Computed values

When a neutral vacancy on the Ga sublattice (V_Ga) in In5Ga2Sn4 (C2/m) (33 atoms per supercell) is calculated with r2SCAN+D3(BJ)-ATM, the density of electronic states g(E) within roughly 0.4 eV on either side of the Fermi level is 0.444 states/eV per atom.
We ran r2SCAN+SOC on Ti4AuSbN2 (P-6m2) and found that its density of electronic states g(E) within roughly 0.4 eV on either side of the Fermi level is 0.665 states/eV per atom.
When Lu at the Y position (Lu_Y) in Y3Rh2NiIn3 (P31m) (1 of 9 replaced) is calculated with HSE12, the density of electronic states g(E) within roughly 0.4 eV on either side of the Fermi level is 0.461 states/eV per atom.
We ran mBEEF on Zn at the Ni position (Zn_Ni) in ScNi2 (Fd-3m) (x_Zn = 25%) and found that its density of electronic states g(E) within roughly 0.4 eV on either side of the Fermi level is 0.632 states/eV per atom.
We ran optB88-vdW on HfNb2Si2C5 (Cm) and found that its density of electronic states g(E) within roughly 0.4 eV on either side of the Fermi level is 0.355 states/eV per atom.
When K2ZrTaO6 (Fm-3m) is calculated with OFR2, the density of electronic states g(E) within roughly 0.4 eV on either side of the Fermi level is 0.485 states/eV per atom.
When P at the S position (P_S) in YPd3S4 (Pm-3n) (1 of 16 replaced) is calculated with r2SCAN+D3(BJ), the density of electronic states g(E) within roughly 0.4 eV on either side of the Fermi level is 0.259 states/eV per atom.
When Ni5AlS2 (I4/mmm) is calculated with revTPSS, the density of electronic states g(E) within roughly 0.4 eV on either side of the Fermi level is 0.539 states/eV per atom.
When P at the As position (P_As) in Sc8As3SeS4 (R-3m) (1 of 6 replaced) is calculated with HSE12s, the density of electronic states g(E) within roughly 0.4 eV on either side of the Fermi level is 0.339 states/eV per atom.
We ran MS-B86bl on Nb substituting for Hf (site 4 of 4) in Hf7TiC8 (C2/m) (1 in 14) and found that its density of electronic states g(E) within roughly 0.4 eV on either side of the Fermi level is 0.150 states/eV per atom.
When Zr2FePd9 (P4/mmm) is calculated with DFT (PBEsol), the density of electronic states g(E) within roughly 0.4 eV on either side of the Fermi level is 0.495 states/eV per atom, the spin polarization near E_F is -33.32 % and the max. atomic spin moment m_s is 3.450 μ_B.
We ran DFT (PBEsol) on La at the Y position (La_Y) in YRu2CP (C2/c) (1 of 6 replaced) and found that its density of electronic states g(E) within roughly 0.4 eV on either side of the Fermi level is 0.364 states/eV per atom.